1. alpha-Ga2O3 in R-3c, interstitial Zn, charge +2, no free-carrier scattering, 1e20 defects/cm³: HSE06 (partly with r2SCAN force constants) + T-matrix and Boltzmann transport (remark: the same calculation in r2SCAN missed its lab check on dopants that give free carriers; the defect's scattering is probably a little low) avg. phonon-defect scattering rate (ΔIFC only, f = 1.5 THz) 5.7 ns⁻¹, avg. phonon-defect scattering rate (ΔIFC only, f = 2 THz) 21 ns⁻¹, avg. phonon-defect scattering rate (ΔIFC only, f = 3 THz) 160 ns⁻¹, avg. phonon-defect scattering rate (ΔIFC only, f = 4 THz) 150 ns⁻¹, avg. phonon-defect scattering rate (ΔIFC only, f = 6 THz) 130 ns⁻¹, avg. phonon-defect scattering rate (ΔIFC only, f = 8 THz) 210 ns⁻¹
2. rutile GeO2, B in an interstitial position, charge +3, no free-carrier scattering, 1e20 defects/cm³: PBEsol (partly with r2SCAN force constants) + T-matrix and Boltzmann transport (remark: the same calculation in r2SCAN missed its lab check on dopants that give free carriers; the defect's scattering is probably a little low) avg. phonon-defect scattering rate (ΔIFC only, f = 1.5 THz) 1.0 ns⁻¹, avg. phonon-defect scattering rate (ΔIFC only, f = 2 THz) 3.2 ns⁻¹, avg. phonon-defect scattering rate (ΔIFC only, f = 3 THz) 19 ns⁻¹, avg. phonon-defect scattering rate (ΔIFC only, f = 4 THz) 88 ns⁻¹, avg. phonon-defect scattering rate (ΔIFC only, f = 6 THz) 110 ns⁻¹, avg. phonon-defect scattering rate (ΔIFC only, f = 8 THz) 110 ns⁻¹
3. bixbyite In2O3 in Ia-3, Ru at the In position, S6-symmetric In site, charge +2, 3 unpaired electrons, no free-carrier scattering, 1e20 defects/cm³: r2SCAN + T-matrix and Boltzmann transport (remark: this method missed its lab check on dopants that give free carriers; the defect's scattering is probably a little low; leaves out scattering by the defect's spin or reorientation; the change in the bonds probably reaches beyond the atoms calculated) avg. phonon-defect scattering rate (ΔIFC only, f = 0.5 THz) 0.016 ns⁻¹, avg. phonon-defect scattering rate (ΔIFC only, f = 1 THz) 0.24 ns⁻¹, avg. phonon-defect scattering rate (ΔIFC only, f = 1.5 THz) 1.3 ns⁻¹, avg. phonon-defect scattering rate (ΔIFC only, f = 2 THz) 5.3 ns⁻¹, avg. phonon-defect scattering rate (ΔIFC only, f = 3 THz) 39 ns⁻¹, avg. phonon-defect scattering rate (ΔIFC only, f = 4 THz) 65 ns⁻¹
4. GaInZnO4 in R3m, Co at the Zn position, ordered model, neutral, 3 unpaired electrons, 1e20 defects/cm³: PBEsol (partly with r2SCAN force constants) + T-matrix and Boltzmann transport (remark: the same calculation in r2SCAN missed its lab check; leaves out scattering by the defect's spin or reorientation; the real, disordered material conducts heat much less well; sensitive to a small gap between the defect's levels) avg. phonon-defect scattering rate (ΔIFC only, f = 0.5 THz) 0.00056 ns⁻¹, avg. phonon-defect scattering rate (ΔIFC only, f = 1 THz) 0.011 ns⁻¹, avg. phonon-defect scattering rate (ΔIFC only, f = 1.5 THz) 0.075 ns⁻¹, avg. phonon-defect scattering rate (ΔIFC only, f = 2 THz) 0.28 ns⁻¹, avg. phonon-defect scattering rate (ΔIFC only, f = 3 THz) 5.6 ns⁻¹, avg. phonon-defect scattering rate (ΔIFC only, f = 4 THz) 5.3 ns⁻¹
5. zinc-blende SiC, N in an interstitial position, charge +1, 2 unpaired electrons, no free-carrier scattering, 1e20 defects/cm³: HSE06 (partly with r2SCAN force constants) + T-matrix and Boltzmann transport (remark: the same calculation in r2SCAN missed its lab check on dopants that give free carriers; the defect's scattering is probably a little low; leaves out scattering by the defect's spin or reorientation; from a small supercell, whose images affect the defect strongly) avg. phonon-defect scattering rate (ΔIFC only, f = 2 THz) 0.24 ns⁻¹, avg. phonon-defect scattering rate (ΔIFC only, f = 3 THz) 1.5 ns⁻¹, avg. phonon-defect scattering rate (ΔIFC only, f = 4 THz) 7.0 ns⁻¹, avg. phonon-defect scattering rate (ΔIFC only, f = 6 THz) 100 ns⁻¹, avg. phonon-defect scattering rate (ΔIFC only, f = 8 THz) 89 ns⁻¹, avg. phonon-defect scattering rate (ΔIFC only, f = 12 THz) 41 ns⁻¹
6. w-AlN, Pd at the Al position, charge -3, no free-carrier scattering, 1e20 defects/cm³: HSE06 (partly with r2SCAN force constants) + T-matrix and Boltzmann transport (remark: the same calculation in r2SCAN missed its lab check on dopants that give free carriers; the defect's scattering is probably a little low; from a small supercell, whose images affect the defect strongly; rough, as an atom is too loosely held to be harmonic) avg. phonon-defect scattering rate (ΔIFC only, f = 2 THz) 1.7 ns⁻¹, avg. phonon-defect scattering rate (ΔIFC only, f = 3 THz) 87 ns⁻¹, avg. phonon-defect scattering rate (ΔIFC only, f = 4 THz) 18 ns⁻¹, avg. phonon-defect scattering rate (ΔIFC only, f = 6 THz) 190 ns⁻¹, avg. phonon-defect scattering rate (ΔIFC only, f = 8 THz) 190 ns⁻¹, avg. phonon-defect scattering rate (ΔIFC only, f = 12 THz) 180 ns⁻¹
7. wurtzite ZnO in P63mc, Pt at the Zn position, neutral, 2 unpaired electrons, Pt relaxed off the site, 1e20 defects/cm³: r2SCAN + T-matrix and Boltzmann transport (remark: this method missed its lab check; leaves out scattering by the defect's spin or reorientation; rough, as an atom is too loosely held to be harmonic) avg. phonon-defect scattering rate (ΔIFC only, f = 1.5 THz) 22 ns⁻¹, avg. phonon-defect scattering rate (ΔIFC only, f = 2 THz) 22 ns⁻¹, avg. phonon-defect scattering rate (ΔIFC only, f = 3 THz) 42 ns⁻¹, avg. phonon-defect scattering rate (ΔIFC only, f = 4 THz) 47 ns⁻¹
8. zinc-blende BAs, Cl in an interstitial position, charge +1, no free-carrier scattering, 1e20 defects/cm³: PBEsol (partly with r2SCAN force constants) + T-matrix and Boltzmann transport (remark: the same calculation in r2SCAN missed its lab check on dopants that give free carriers; from a small supercell, whose images affect the defect strongly; rough, as an atom is too loosely held to be harmonic) avg. phonon-defect scattering rate (ΔIFC only, f = 1.5 THz) 0.45 ns⁻¹, avg. phonon-defect scattering rate (ΔIFC only, f = 2 THz) 2.8 ns⁻¹, avg. phonon-defect scattering rate (ΔIFC only, f = 3 THz) 77 ns⁻¹, avg. phonon-defect scattering rate (ΔIFC only, f = 4 THz) 54 ns⁻¹, avg. phonon-defect scattering rate (ΔIFC only, f = 6 THz) 60 ns⁻¹, avg. phonon-defect scattering rate (ΔIFC only, f = 8 THz) 72 ns⁻¹
9. w-InN, Zr at the In position, charge +1, no free-carrier scattering, 1e20 defects/cm³: r2SCAN + T-matrix and Boltzmann transport (remark: this method missed its lab check on dopants that give free carriers; the defect's scattering is probably a little low) avg. phonon-defect scattering rate (ΔIFC only, f = 0.5 THz) 0.0052 ns⁻¹, avg. phonon-defect scattering rate (ΔIFC only, f = 1 THz) 0.078 ns⁻¹, avg. phonon-defect scattering rate (ΔIFC only, f = 1.5 THz) 0.38 ns⁻¹, avg. phonon-defect scattering rate (ΔIFC only, f = 2 THz) 1.1 ns⁻¹, avg. phonon-defect scattering rate (ΔIFC only, f = 3 THz) 7.2 ns⁻¹, avg. phonon-defect scattering rate (ΔIFC only, f = 4 THz) 20 ns⁻¹
10. rutile SnO2, S at the O position, neutral, 1e20 defects/cm³: r2SCAN + T-matrix and Boltzmann transport (remark: this method missed its lab check) avg. phonon-defect scattering rate (ΔIFC only, f = 1.5 THz) 0.76 ns⁻¹, avg. phonon-defect scattering rate (ΔIFC only, f = 2 THz) 3.2 ns⁻¹, avg. phonon-defect scattering rate (ΔIFC only, f = 3 THz) 59 ns⁻¹, avg. phonon-defect scattering rate (ΔIFC only, f = 4 THz) 56 ns⁻¹, avg. phonon-defect scattering rate (ΔIFC only, f = 6 THz) 64 ns⁻¹, avg. phonon-defect scattering rate (ΔIFC only, f = 8 THz) 81 ns⁻¹
11. MgO in Fm-3m, Pd at the Mg position, charge +2, no free-carrier scattering, 1e20 defects/cm³: HSE06 (partly with r2SCAN force constants) + T-matrix and Boltzmann transport (remark: the same calculation in r2SCAN missed its lab check on dopants that give free carriers; the defect's scattering is probably a little low) avg. phonon-defect scattering rate (ΔIFC only, f = 2 THz) 0.032 ns⁻¹, avg. phonon-defect scattering rate (ΔIFC only, f = 3 THz) 0.22 ns⁻¹, avg. phonon-defect scattering rate (ΔIFC only, f = 4 THz) 0.79 ns⁻¹, avg. phonon-defect scattering rate (ΔIFC only, f = 6 THz) 12 ns⁻¹, avg. phonon-defect scattering rate (ΔIFC only, f = 8 THz) 70 ns⁻¹, avg. phonon-defect scattering rate (ΔIFC only, f = 12 THz) 160 ns⁻¹
12. BN in F-43m, Zr on B's site, neutral, 1 unpaired electron, 1e20 defects/cm³: r2SCAN + T-matrix and Boltzmann transport (remark: this method missed its lab check; leaves out scattering by the defect's spin or reorientation; the force constants are rough) avg. phonon-defect scattering rate (ΔIFC only, f = 3 THz) 2.3 ns⁻¹, avg. phonon-defect scattering rate (ΔIFC only, f = 4 THz) 10 ns⁻¹, avg. phonon-defect scattering rate (ΔIFC only, f = 6 THz) 250 ns⁻¹, avg. phonon-defect scattering rate (ΔIFC only, f = 8 THz) 520 ns⁻¹, avg. phonon-defect scattering rate (ΔIFC only, f = 12 THz) 200 ns⁻¹, avg. phonon-defect scattering rate (ΔIFC only, f = 16 THz) 160 ns⁻¹